| Crystal | Case | Theory | Remark | log10 of the reaction rate per free site in s⁻¹ from the gas phase at 1 Torr and 25 °C | log10 of the reaction rate per free site in s⁻¹ from the gas phase at 1 Torr and 250 °C | log10 of the reaction rate per free site in s⁻¹ from the gas phase at 1 Torr and 600 °C | log10(k/s⁻¹) for barrier crossing from the adsorbed state at 25 °C | log10(k/s⁻¹) for barrier crossing from the adsorbed state at 250 °C |
|---|---|---|---|---|---|---|---|---|
| Si(111) surface with each topmost Si atom bonded to one H atom | etch step (*Si)GeHCl2 + H2O(g) → *SiH + GeHCl2(OH)(g) (H2O breaking the last Ge-Si back bond), 1.15 nm² slab model | transition-state theory on rev-vdW-DF2//r²SCAN+rVV10 | r2SCAN+rVV10 missed its lab check on barriers | -26.4 | -14.1 | -7.5 | -21.0 | -7.5 |